Calculated properties

Task: estimate the r²SCAN+D3(BJ) result for Bi₂VSbO₈ (No. 82).
Answer: formation enthalpy -1.77 eV atom⁻¹

Q: What does HSE06 give for PdCu₄Sb (No. 216) (8 GPa)?
A: The calculated energy band gap is 0.00 eV.

Task: estimate the PET-OMat-S (machine-learned potential) result for MoRhAl (No. 107) (remark: without LO-TO splitting).
Answer: highest Γ-point phonon frequency 347 cm-1

Task: estimate the r²SCAN+rVV10 result for Zn₅SSe₃Te (No. 160).
Answer: reciprocal of the direction-averaged inverse hole effective mass 0.316 m_e

Q: What does PBEsol give for VRhZn (No. 129)?
A: The DOS near E_F (about ±0.4 eV) is 0.671 states/eV per atom.

Q: What does r2SCAN give for Ta₂O₅ (No. 65) (+5.4% shear deformation between [100] and [010])?
A: The elastic strain energy is 1.944 meV/atom and the shear stress σ_s is 0.867 GPa.

Q: What does HSE06 give for Zr₂CN (No. 156)?
A: The DOS near E_F (about ±0.4 eV) is 0.201 states/eV per atom.

Q: What does MACE-MPA-0 (machine-learned potential) give for BaSr₂MgTe₄ (No. 10)?
A: The lowest zone-centre optic mode frequency (negative when imaginary) is 34.50 cm-1.

Q: What does r2SCAN give for SrSc2S2Se2 (Cccm)?
A: The m_e* is 0.88 m_e.

Task: estimate the HSE06 result for Ca₂SrCl₆ (No. 189) (at the lattice parameters of Ca₂SrBr₆).
Answer: calculated energy band gap 5.53 eV

Q: What does BEEF-vdW give for Co₂NiSn₃ (No. 12) (at the lattice parameters of Co₂NiAl₃)?
A: The DOS near E_F (about ±0.2 eV) is 0.551 states/eV per atom.

Q: What does PET-MAD-S 1.6 (machine-learned potential) give for Au₂Si (No. 63)?
A: The relative energy E_rel (reference: Fm3̄m structure) is 13.33 meV/atom.

Task: estimate the HSE06 result for BeZn₂STe₂ (No. 186) (+3% isotropic strain within the (112̄0) plane).
Answer: cell volume per atom 24.7 Å³/atom

Task: estimate the B1WC result for NaLiAgSb (No. 216).
Answer: cell volume per atom 19.4 Å³/atom

Task: estimate the r2SCAN result for TlGa4AlP6 (P3m1).
Answer: ρ 4.504 g/cm3, average distance from each atom to its closest neighbor 2.375 Å, lattice parameter along the a axis 3.918 Å, lattice constant c 19.30 Å and average distance from the Tl site to its 4 nearest neighbors 2.532 Å

Task: estimate the PBEsol result for BaSnF₆ (No. 67).
Answer: cell volume per atom 14.7 Å³/atom

Task: estimate the LDA result for Cs₂K₂ZnSb₂ (No. 166).
Answer: lowest zone-centre optic mode frequency (negative when imaginary) 24.54 cm-1

Q: What does PBEsol give for Zn₄SeS₂Te (No. 82)?
A: The reciprocal of the direction-averaged inverse hole effective mass is 0.306 m_e, the G_Hill is 30.01 GPa, the E_VRH is 78.27 GPa, the largest normal-mode wavenumber at the simulation cell's Brillouin-zone center is 306.0 cm-1, the energy relative to the composition-weighted average of Zn₄Se₃Te and Zn₄S₃Te in their I4̄2m forms is -1.727 meV/atom and the Poisson's ratio (Voigt–Reuss–Hill average) is 0.304.

Task: estimate the LDA result for SnSe₂ (No. 166) (remark: without LO-TO splitting).
Answer: highest Γ-point phonon frequency 249 cm-1

Q: What does PET-OMat-S (machine-learned potential) give for Ti₂Nb₂C₃ (No. 139)?
A: The G_Hill is 128.4 GPa, the E_VRH is 320.6 GPa, the C11 is 460.3 GPa, the C12 is 124.0 GPa, the C13 is 104.5 GPa and the C33 is 344.8 GPa.

Q: What does PET-OMat-S (machine-learned potential) give for Ag₂SbAlTe₄ (No. 82)?
A: The formation enthalpy is -0.17 eV atom⁻¹.

Task: estimate the r2SCAN result for chalcopyrite AgGaS₂.
Answer: lattice parameter along the a axis 5.749 Å, lattice constant c 10.40 Å, ρ 4.670 g/cm3 and average distance from each atom to its closest neighbor 2.353 Å
As measured, AgGaS2 (I-42d) has a = 5.755 Å and a density of 4.58 g/cm³.

Q: What does evGW0@r²SCAN give for CdAlSbSe (No. 160) (-1% isotropic strain within the (0001) plane)?
A: The calculated energy band gap is 1.52 eV.

Q: What does PBEsol give for Be₂PbS₃ (No. 164)?
A: The DOS near E_F (about ±0.2 eV) is 0.125 states/eV per atom, the G_Hill is 39.65 GPa, the E_VRH is 103.7 GPa, the C11 is 131.1 GPa, the C12 is 67.32 GPa and the C13 is 55.28 GPa.

Task: estimate the r2SCAN result for CuSc₂O (No. 160) (+1.5% isotropic strain within the (0001) plane).
Answer: DOS near E_F (about ±0.2 eV) 0.654 states/eV per atom, avg. Fermi velocity v_F 2.355 10⁵ m/s, elastic strain energy 4.157 meV/atom and average of the two in-plane principal stresses (tension taken as positive) 2.924 GPa

Task: estimate the r2SCAN result for Ag₂AsS₃ (No. 44).
Answer: DOS near E_F (about ±0.2 eV) 0.473 states/eV per atom

Task: estimate the r2SCAN result for Si₃GeSn₂ (No. 119) (+2% isotropic strain within the (001) plane).
Answer: (001) out-of-plane strain -1.595 %

Q: What does PBEsol give for KNaMg₂Sn₄O₁₀F₂ (No. 12)?
A: The formation enthalpy is -1.95 eV atom⁻¹.

Q: What does PBEsol give for In₂CO (No. 122) (remark: without LO-TO splitting)?
A: The highest Γ-point phonon frequency is 641 cm-1.

Q: What does r²SCAN-L give for Ti₂SiGeO₈ (No. 119)?
A: The cell volume per atom is 10.2 Å³/atom.

Q: What does r2SCAN give for CdBiO₂I (No. 107)?
A: The median photon energy hν for optical transitions is 5.725 eV.

Task: estimate the HSEsol result for Al₅P₄Sb (No. 160) (+0.5% isotropic strain within the (0001) plane).
Answer: calculated minimum vertical band gap 1.333 eV